With r2SCAN, we obtain for the (12-30) surface plane of AlNO4 in P6_3/m, No. 176 a surface energy per unit area of 0.44 J/m2.
With r2SCAN, we obtain for the (20-21) surface plane of WRe3C2 (tungsten rhenium carbide) in P-6m2, No. 187 a surface energy per unit area of 3.73 J/m2.
Calculations on the (22-3) surface plane of Bi2Mg8Te5 (bismuth magnesium telluride) in C2, No. 5 with r2SCAN+rVV10 yield a surface energy per unit area of 0.50 J/m2.
With r2SCAN, we obtain for the (101) surface of Be4Ni3Al5O16 in P1 (remark: may be polar) a surface energy per unit area of 1.79 J/m2.
With r2SCAN, we obtain for the (101) surface of CoRhSi in Pnma a surface energy per unit area of 2.34 J/m2.
With r2SCAN, we obtain for the (11-1) surface of LiLa3HfTiO9 in P1 a surface energy per unit area of 1.31 J/m2.
With r2SCAN, we obtain for the (100) surface plane of K3LiO4Si in P2_1/c, No. 14 a surface energy per unit area of 0.46 J/m2.
With r2SCAN+rVV10, we obtain for the (100) surface plane of Co-Pd compound Co4Pd in I4/m, No. 87 a surface energy per unit area of 2.56 J/m2.
With r2SCAN+rVV10, we obtain for the (100) surface of CoMnO3(OH) in Pm (remark: may be polar) a surface energy per unit area of 1.60 J/m2.
With r2SCAN, we obtain for the (331) surface plane of Mn-Nb-Sn compound Mn2NbSn in Fm-3m, No. 225 a surface energy per unit area of 1.46 J/m2.
Calculations on the (100) surface plane of BeAl2O4 (beryllium aluminum oxide) in Fd-3m, No. 227 with r2SCAN yield a surface energy per unit area of 1.69 J/m2.
With r2SCAN, we obtain for the (021) surface plane of VRu3Si2 (vanadium ruthenium silicide) in Cmcm, No. 63 a surface energy per unit area of 1.88 J/m2.
With r2SCAN, we obtain for the (10-12) surface plane of La2MoO6 (lanthanum molybdenum oxide) in P-3, No. 147 a surface energy per unit area of 0.66 J/m2.
With r2SCAN, we obtain for the (001) surface plane of LaCrCoSi2 (lanthanum chromium cobalt silicide) in P4/nmm, No. 129 a surface energy per unit area of 1.43 J/m2.
Calculations on the (10-13) surface plane of Mn-Zn-Ga compound Mn3Zn2Ga in P-3m1, No. 164 with r2SCAN yield a surface energy per unit area of 1.43 J/m2.
Calculations on the (11-1) surface plane of Cs2O7Se2 in P2_1, No. 4 with r2SCAN (remark: perhaps lowered by a distortion) yield a surface energy per unit area of 0.16 J/m2.
With r2SCAN, we obtain for the (130) surface plane of CNb3Si in Cmcm, No. 63 a surface energy per unit area of 1.95 J/m2.
In experiments on TiO2 (rutile, P42/mnm), the mean surface energy is 2.2 J/m² (surface enthalpy). With r2SCAN, we obtain for the (102) surface plane of TiO2 (titanium oxide) in P4_2/n, No. 86 a surface energy per unit area of 0.86 J/m2.
Calculations on the (010) surface plane of monoclinic Cu2GeS3 with r2SCAN yield a surface energy per unit area of 0.48 J/m2.
Calculations on the (100) surface plane of CCoCr3GeNi in F-43m, No. 216 with r2SCAN yield a surface energy per unit area of 2.45 J/m2.
With r2SCAN, we obtain for the (02-21) surface of Mn2Co3Ge in R-3m a surface energy per unit area of 1.92 J/m2.
With r2SCAN, we obtain for the (110) surface plane of ordered Cs2SbI0.5BrCl4.5 in I-4m2, No. 119 (remark: may be polar) a surface energy per unit area of 0.12 J/m2.
With PBEsol, we obtain for the (010) surface plane of AsNbSeTi in Pmc2_1, No. 26 a surface energy per unit area of 1.44 J/m2.
With r2SCAN, we obtain for the (100) surface of GdSc4Fe5 in P4/m a surface energy per unit area of 1.31 J/m2.
Calculations on the (10-12) surface plane of Co-Rh compound Co2Rh in P6_3/mmc, No. 194 with r2SCAN yield a surface energy per unit area of 2.45 J/m2.
With r2SCAN+rVV10, we obtain for the (011) surface plane of Co-Bi compound CoBi3 in P2_1/c, No. 14 a surface energy per unit area of 0.33 J/m2.
With r2SCAN, we obtain for the (100) surface plane of chalcopyrite-type BeP2Si a surface energy per unit area of 1.36 J/m2.
With r2SCAN, we obtain for the (116) surface of LiCoMn2S4 in I-42m a surface energy per unit area of 0.73 J/m2.
With r2SCAN, we obtain for the (111) surface of Hf3Ti4Fe16In in P-43m a surface energy per unit area of 2.62 J/m2.
With r2SCAN, we obtain for the (0001) surface plane of Ni-Pt compound Ni3Pt4 in R3, No. 146 a surface energy per unit area of 1.72 J/m2.
Calculations on the (30-4) surface plane of Cs-Hg-Sn-Bi compound Cs3Hg2SnBi in P2_1/m, No. 11 with r2SCAN yield a surface energy per unit area of 0.17 J/m2.
With r2SCAN, we obtain for the (112) surface of Cu4I3Br in I-42m a surface energy per unit area of 0.14 J/m2.